Q: What does HSE06 hybrid DFT give for P on Ge's site next to a vacancy of Si in zinc-blende SiGe (F-43m) (an ordered alloy, charge -2, spin 1/2, about Cs symmetry, nucleus: Ge with 4 Si at 2.41 to 2.44 Å, 4.19 Å from the atom with the most spin, mean of 2 alike) (remark: rough, as it's sensitive to the k-mesh; the isotropic part lacks core polarization)?
A: The ⁷³Ge A-tensor principal component with the smallest absolute value is -9.89 MHz, the ⁷³Ge principal hyperfine coupling constant of intermediate magnitude is -10.2 MHz and the principal component of A(⁷³Ge) with the largest absolute value is -15.3 MHz.

Q: What does HSE06 hybrid DFT give for a vacancy of Ge next to a vacancy of Ge in diamond-cubic Ge (Fd-3m) (at the measured lattice, charge -1, spin 1/2, about Cs symmetry, nucleus: Ge with 4 Ge at 2.45 to 2.50 Å, 2.5 Å from the atom with the most spin, mean of 2 alike, the lower in isotropic coupling's size of 2 such) (remark: this charge is never the stable one; may be spin-contaminated; the isotropic part lacks core polarization)?
A: The ⁷³Ge A-tensor principal component with the smallest absolute value is -8.18 MHz, the ⁷³Ge principal hyperfine coupling constant of intermediate magnitude is -8.99 MHz and the principal component of A(⁷³Ge) with the largest absolute value is -15.9 MHz.

Q: What does HSE06 hybrid DFT give for the fluorine-vacancy pair (F_O–V_Ge) in argutite (GeO2) (charge -2, spin 1/2, about Cs symmetry, nucleus: Ge with 6 O at 1.74 to 1.97 Å, 1.91 Å from the atom with the most spin) (remark: the isotropic part lacks core polarization)?
A: The ⁷³Ge A-tensor principal component with the smallest absolute value is 9.82 MHz, the ⁷³Ge principal hyperfine coupling constant of intermediate magnitude is 10.1 MHz and the principal component of A(⁷³Ge) with the largest absolute value is 11.0 MHz.